Q: What does PBEsol give for a (010)-oriented film of indium bismuthide (about 8 Å thick (on the ordered crystal's own axes)) (remark: doubtful)?
A: The E_vac − EF is 4.3 eV.

Q: What does LDA give for a (110)-oriented nickel selenide surface in P4₂/mnm (9.1 Å film)?
A: The E_vac − EF is 5.0 eV.

Q: What does PBEsol give for a (010)-oriented rubidium superoxide surface in C2/c (9.0 Å film)?
A: The E_vac − EF is 3.6 eV.

Task: estimate the TPSS result for the (100) surface of B2NP in P-4m2 (4.3 Å film).
Answer: E_vac − EF 5.6 eV

Q: What does PBEsol give for a (110)-oriented TaIrSi surface in Pnma (9.7 Å film)?
A: The E_vac − EF is 4.5 eV.

Q: What does LDA give for a nanosheet of SnMoSe₃Te in Pm (2 layers) (remark: doubtful)?
A: The E_vac − EF is 5.6 eV.

Task: estimate the SCAN+rVV10 result for the (001) surface of Pt2Cu in I4/mmm (5.6 Å film).
Answer: E_vac − EF 6.0 eV

Q: What does BLYP give for the (11-20) surface of PdAg in P-6m2 (8.4 Å film)?
A: The E_vac − EF is 4.4 eV.